Q: What does HISS give for a regular Si-Si bond near the interface of SiO2 on relaxed Si0.5Ge0.5(001) (0.5 Å into the Si0.5Ge0.5 from interface 1, at a site bonded to 1 Ge + 1 O + 2 Si, Fermi level at the VBM of Si0.5Ge0.5) (remark: one site in one model; not checked against measurements)?
A: The E_form in charge state q = 0, referenced to the as-built neutral configuration is 0.00 eV.

Task: estimate the HISS result for a regular Ga atom (as a self-trapping site) near the interface of amorphous SiO2 on amorphous InGaZnO4 (5.4 Å into the amorphous InGaZnO4 from interface 1, at a site bonded to 4 O, Fermi level at the VBM of amorphous InGaZnO4) (remark: one site in one model; not checked against measurements).
Answer: E_form in charge state q = 0, referenced to the as-built neutral configuration 0.00 eV

Q: What does r2SCAN give for a regular Si atom (as a self-trapping site) near the interface of HfO2/SiO2 on Si0.75Ge0.25(001) strained to Si (0.2 Å into the amorphous HfO2 from interface 2, the first interface of SiO2 with HfO2, at a site bonded to 4 O, Fermi level at the VBM of Si0.75Ge0.25) (remark: one site in one model; not checked against measurements)?
A: The E_form in charge state q = 0, referenced to the as-built neutral configuration is 0.00 eV.